DFT results

ZnCd4S2Se3 (R3m), +1% biaxial strain in the (0001) plane by DFT-HSE06 => computed energy band gap 1.55 eV
Na2SICl3Br2 (Fmm2, orthorhombic) by DFT-PBEsol => computed energy band gap 1.05 eV
ordered GeS0.5Te0.5Se (Cm, monoclinic) by HSE06+D3(BJ) => computed energy band gap 1.18 eV
ordered LuTa0.5Nb0.5Se4 (C2, monoclinic) by r2SCAN+SOC (remark: doubtful: the gap is so narrow that the bands may be crossed or inverted) => computed energy band gap 0.11 eV
ZrGeO4 (I41/amd), +0.5% biaxial strain in the (001) plane by DFT-HSE06 => computed energy band gap 6.29 eV
In3PAsSb (C222, orthorhombic) by rev-vdW-DF2 => computed energy band gap 0.00 eV
half-Heusler TaRuSb by DFT-r2SCAN => computed energy band gap 0.85 eV
spinel cadmium aluminate, shear strain of +1.5% between the [110] and [001] directions by DD-PBE0 => computed energy band gap 5.57 eV